Simulation summary

crystal, space group, system, functional, result
rhombohedral Zn2ScIn3O8, "R-3m, no. 166", -, PBEsol, hole effective mass m_h* harmonically averaged over directions 1.256 m_e; Voigt–Reuss–Hill shear modulus 61.98 GPa; Hill-averaged Young's modulus 163.7 GPa; single-crystal elastic constant C11 246.2 GPa; single-crystal elastic constant C12 115.0 GPa
monoclinic HfSe2I2, "C2/m, no. 12", -, r2SCAN+D3(BJ)-ATM, calculated bandgap energy 1.57 eV
orthorhombic CaYIr2Ga, "Imm2, no. 44", -, PBEsol, calculated bandgap energy 0.00 eV
MgCd2Se3, Cmc21, "+2% biaxial strain in the (001) plane, other dimensions held", PET-OMAD-S (machine-learned potential), strain energy 7.200 meV atom⁻¹; mean in-plane stress σ_∥ (positive = tensile) 2.028 GPa